Compound; Space group; Case; Method; Remark; Result
quartz (SiO₂); P3₂21, #154; Hᵢ–C_Si complex, charge 0, spin 1/2, about C1 symmetry, nucleus: Si with 4 O at 1.60 to 1.61 Å, 2.93 Å from the atom with the most spin; PBEsol on HSE06 geometries; this charge is never the stable one; spin density integrated over the atom's Voronoi cell 0.017 electrons
amorphous Al2O3 with 7.2 OH per nm², carrying the product of O-H* + RuO4 → O-RuO3(OH)*; -; reaction RuO3(OH)* + H2 → (RuO3(OH)·H2)* (with its H-H bond parted), 1.11 nm² slab cell, gas phase at 10 Pa; transition-state theory on HSE06-D3(BJ)//r2SCAN+rVV10; "not checked against measurements; its electronic state is in doubt; one patch of a glass that a learned potential made; the slab has a lower form"; "Arrhenius activation energy of the reaction from the adsorbed state at 250 °C 0.13 eV; log10 of the surface reaction rate constant relative to the adsorbed state, k in s⁻¹, T = 250 °C 9.9"
AlN(0001) with 3/4 ML of F (1 ML = one per top-layer Al atom); -; "C atom (in C2H6Al; bonded to 3 H and Al) of reacted AlMe2Cl (split into C2H6Al (on Al and F) and Cl (on Al)), coverage 1.00 × 10¹⁴ cm⁻²"; HSE06 ΔSCF on r2SCAN+rVV10 geometries; "its lab check passed, but had no case like this; the slab has an unscreened polarization field; the slab's own field lowers the top's lines by roughly 0.55 eV against the substrate's; other products may be lower"; C 1s binding energy (referenced to the vacuum level of the adsorbate-free surface, calibrated to one measured line) 289.73 eV
gas-phase reaction Ni(allyl)2 → Ni(allyl) + allyl; -; -; a collision-limit estimate on PBE0-D3(BJ); not checked against measurements; "common logarithm of an upper bound on the high-pressure-limit rate constant in s⁻¹ at 200 °C -14.9; common logarithm of an upper bound on the high-pressure-limit rate constant in s⁻¹ at 300 °C -8.7; common logarithm of an upper bound on the high-pressure-limit rate constant in s⁻¹ at 400 °C -4.5"